Simulation summary

BeCu2TiSe4 (space group I-42m) by DFT-r2SCAN -> density ρ 5.056 g/cm3, average nearest-neighbor distance ⟨d_NN⟩ 2.316 Å, length of lattice vector a 5.502 Å, length of lattice vector c 10.85 Å, mean Ti-site bond distance (CN = 4) 2.429 Å